Computed values

P substituting for Si at the Σ9 (221)[1-10] symmetric tilt grain boundary in fluorite CoSi2, solute coverage of one atom per 1.27 nm² / r2SCAN (remark: not checked against measurements) / segregation energy from a substitutional site in bulk CoSi2 (negative if bound) (most stable site) -0.34 eV